[DFT-r2SCAN] Cu3Ga5Tb2 [P-4m2]: mass density = 8.26 g/cm^3, decomposition energy (negative if stable) = 27 meV atom⁻¹, total DOS at the Fermi energy = 0.31 per eV per atom